DFT results

When a near-interface dangling-bond defect on a Si atom bonded to three O atoms, in SiO2 on the polar (0001)/(000-1) surfaces of 4H-SiC (4.6 Å into the amorphous SiO2 from interface 1, the Si face, (0001), of 4H-SiC against SiO2, total charge 0, reaction: Si-F + H2O → Si-OH + HF) is calculated with RPBE (remark: one path at one site in one model; a higher saddle may be missing; not checked against measurements), the energy barrier from the initial state to the transition state is 1.44 eV and the reverse activation energy is 1.24 eV.